Simulation summary

compound & symmetry & case & theory & calculated electronic band gap [eV] \\
\hline
tetragonal strontium magnesium tetrafluoride (SrMgF₄) & P4/mmm & - & r²SCAN & 6.5 \\
orthorhombic ZnSiN2 & Pna21 & (010) surface, 6.3 Å film & HSE06@PBE & 3.7 \\